Calculated properties

Sn at the Σ9 (114)[1-10] symmetric tilt grain boundary in bcc Mo, replacing Mo, 1.19 solute atoms per nm² / r2SCAN meta-GGA / shortest Sn-Mo distance 2.81 Å / Bader charge of the Sn solute -0.05 e / expansion normal to the boundary, relative to the clean one 0.05 Å
wurtzite ZnO containing 66.7 at.% magnesium relative to total cations, (0001) epitaxial film, 0% biaxial strain, alloy modeled by one Mg₃₂Zn₁₆O₄₈ SQS / DFT-LDA (remark: the same calculation in r2SCAN+rVV10 missed its lab check) / optical permittivity perpendicular to c 3.42 / optical permittivity along c 3.50
O-deficient orthorhombic Pca2_1 Hf₀.₅Zr₀.₅O₂ with uncompensated vacancies on 3.12% of the O sites, stress-free, one Hf₁₆Zr₁₆O₆₂ SQS, homogeneous ferroelectric reversal, oxygen shifting across the cation planes via the Pbcm phase / r2SCAN meta-GGA (remark: the same calculation in r2SCAN+rVV10 missed its lab check; real films switch at far lower fields) / intrinsic coercive field from the path's steepest slope (forward) 15.3 MV/cm / intrinsic coercive field from the path's steepest slope (backward) 15.2 MV/cm
the reaction Ni(PF3)4(g) + Al(C2H5)3(g) → NiAl(s) + 4 PF3(g) + 3 C2H4(g) + 3/2 H2(g) / optB88-vdW//rev-vdW-DF2 (remark: this method missed its lab check, putting depositions too far uphill) / electronic reaction energy 3.33 eV / reaction free energy with each gas at 1 bar (200 °C) -1.71 eV / reaction free energy with each gas at 1 bar (300 °C) -2.62 eV / reaction free energy with each gas at 1 bar (400 °C) -3.52 eV
H-covered Al₃Ta(110) surface with Al termination (atomic H adlayer), simulation cell of 1.4 nm² in the surface plane / rev-vdW-DF2 (remark: lies above a mixture of thinner and denser layers in rev-vdW-DF2) / work function (4.3 per nm²) 3.99 eV / mean Bader charge per adsorbate (4.3 per nm²) -0.74 e
single Si adatom on θ-TaN(0001), with a full layer of NH in the places of the next N / rev-vdW-DF2 (remark: the same calculation in r2SCAN+rVV10 missed its lab check on barriers; an idealized termination) / hopping diffusion barrier in the easiest direction 0.681 eV
amorphous In-Zn oxide (In:Zn = 2:1), In atom (neighbours O at 2.06, 2.12, 2.14 and 2.38 Å; nearest metal Zn at 2.93 Å; 1.84 Å from the defect) with the most spin in its sphere at an O vacancy (charge +1; the missing O was bonded to 3 In; nearest metals In at 1.8 Å, In at 2.3 Å, In at 3.4 Å, In at 3.6 Å and In at 3.7 Å) / LAK on r²SCAN geometries (remark: a learned potential made the glass; it may ionize in a larger cell; this form is never the stable one in HSE06) / net s spin on the atom (in its PAW sphere) 0.124 electrons / net p spin on the atom (in its PAW sphere) 0.083 electrons / net d spin on the atom (in its PAW sphere) -0.001 electrons
Σ11 (113)[1-10] symmetric tilt grain boundary in L12 Al3Sc / RPBE (remark: not checked against measurements) / grain boundary energy 0.435 J/m²